| Compound | System | Method | Remark | Zr 3d5/2 core-level binding energy (CLBE, from the surface's pre-adsorption vacuum level, aligned to one measured peak) [eV] |
|---|---|---|---|---|
| bare ($\bar{1}$11) surface of monoclinic ZrO$_2$ | surface Zr atom (bonded to 6 O, and to 2 F of the adsorbate; 0.4 Å below the adsorbate-free surface's top heavy atom) beside reacted XeF2 (split into Xe (on Zr) and 2 × F (on Zr)), surface concentration Γ = 0.75 nm⁻² | PBEsol ΔSCF on r2SCAN+rVV10 geometries | its lab check passed, but had no case like this; its calibration, in a metal, may not carry over; other products may be lower; less sure for a transition metal in a compound | 186.51 |